{"compound": "Al2As2GaP", "space_group": "Imm2, No. 44", "method": "r2SCAN meta-GGA", "remark": "doubtful: it includes the strain energy of another functional's geometry", "alloy formation enthalpy from the Imm2 parent compounds Ga3PAs2 and Al3PAs2 [meV per atom]": 6.746}